Calculated properties

compound	space group	system	functional	remark	result
monoclinic AlGa3InN5	#8	+3% uniaxial strain along [100]	PBE	-	longest N–X distance (X = first-shell neighbor) 2.200 Å; mean transverse normal strain -0.570 %
orthorhombic VHf2CN2	#71	+2.4% biaxial strain in the (001) plane	PBE	doubtful	longest N–X distance (X = first-shell neighbor) 2.271 Å; relative change in the (001) interplanar spacing -1.528 %
AlB3N3P	Pmm2	-	PBE+D3(BJ)	-	longest N–X distance (X = first-shell neighbor) 1.566 Å
SnGe3Si2N8	Pm	+1% biaxial strain in the (001) plane	PBE	-	longest N–X distance (X = first-shell neighbor) 2.021 Å; relative change in the (001) interplanar spacing -0.608 %
monoclinic GeSi2N4	#11	at 5 GPa	PBEsol	-	longest N–X distance (X = first-shell neighbor) 1.838 Å; ΔV/V_0 -2.122 %
AlB2N3	Amm2	at 1 GPa	PBE+D3(BJ)	-	longest N–X distance (X = first-shell neighbor) 1.651 Å; ΔV/V_0 -3.227 %
monoclinic Mo2W3N5	#8	+1% biaxial strain in the (100) plane	r²SCAN	-	longest N–X distance (X = first-shell neighbor) 2.305 Å; relative change in the (100) interplanar spacing -0.874 %
monoclinic MoTiN2	#9	-0.75% biaxial strain in the (100) plane	r²SCAN	-	longest N–X distance (X = first-shell neighbor) 2.213 Å; relative change in the (100) interplanar spacing 0.820 %